Computed values

Ni on the Al site at the (112)[11̄0] symmetric tilt grain boundary of θ-CuAl₂, segregant areal density 1.21 nm^-2
functional: r2SCAN
remark: may include another fault beside the boundary; a lower structure may exist
d_min(Ni-Al): 2.32 Å
d_min(Ni-Cu): 2.49 Å
expansion normal to the boundary relative to the clean boundary: 0.02 Å